Formula, Symmetry, System, Theory, Remark, Result, observed
NbW2S3Se3, P3m1, -, RPA@r2SCAN, -, energy of formation -0.87 eV/atom, -
MnH2, I4/mmm, at 5 gigapascals, PBEsol+SOC, not the ground state, net moment 0.00 μB/atom, -
MgBeSnPbP4, Ama2, -, PET-OMAD-S+D3(BJ) (machine-learned potential), -, shear modulus (Hill average) 26.89 GPa; Young's modulus (Hill average) 70.91 GPa; highest zone-centre vibration of the computed cell 637.2 cm⁻¹; energy relative to the I-4 order 18.33 meV/atom; Poisson's ratio (Hill average) 0.319; longitudinal speed of sound in a polycrystal 4.690 km/s, -
TaPt3, Fm-3m, -, MACE-MPA-0 (machine-learned potential), without LO-TO splitting, top optical phonon 122 cm-1, -
Sr2Al2O5, Immm, -, mTASK, -, calculated smallest direct gap 5.130 eV, -
TiRu4Al3, Cmmm, -, MACE-MPA-0 (machine-learned potential), -, shear modulus (Hill average) 114.1 GPa; Young's modulus (Hill average) 287.1 GPa; highest zone-centre vibration of the computed cell 330.6 cm⁻¹; energy relative to the I4/mmm order 14.55 meV/atom; Poisson's ratio (Hill average) 0.258; longitudinal speed of sound in a polycrystal 6.634 km/s, -
C5FeS5, C2/c, -, rev-vdW-DF2, -, calculated band gap 1.92 eV, -
KNaLiAu3P2, R3m, -, PBEsol, -, energy of formation -0.41 eV/atom, -
NbNi7, P-6m2, -, r2SCAN, -, lattice constant a 5.048 Å; lattice constant c 4.077 Å; density 9.299 g/cm³; mean distance to the nearest neighbour 2.475 Å, -
YMn2Co2, I4/mmm, +1% biaxial strain in the (110) plane, PBEsol, doubtful, "density of states within about 0.4 eV of the Fermi level 0.944 states/eV per atom; largest spin moment on one atom 2.592 μB; energy relative to the unstrained cell 1.962 meV/atom; mean in-plane stress, positive in tension 2.284 GPa", -
CrIr2Ni9, P4/mmm, at the lattice parameters of CrFe2Ni9, PBEsol, -, elastic constant C13 256.4 GPa; elastic constant C33 421.3 GPa; elastic constant C44 181.6 GPa; largest spin moment on one atom 1.671 μB; Poisson's ratio (Hill average) 0.314; longitudinal speed of sound in a polycrystal 6.277 km/s, -
Y3CuO6, P-1, -, N12, -, bulk modulus 151 GPa, -
C4H6N6S3, C2/c, -, LDA, doubtful, mean electron mass 4.50 m_e, -
Bi2SbAsS6Se2, P1, -, r2SCAN, doubtful, hole mass (harmonic mean over directions) 1.514 m_e, -
Sc3AlTe6, R-3, -, PBEsol, -, energy of formation -0.99 eV/atom, -
CuCrO2, P6_3/mmc, +1.5% (0001) biaxial strain, M11, -, calculated band gap 8.97 eV, unstrained CuCrO2 (R-3m): band gap 3.2 eV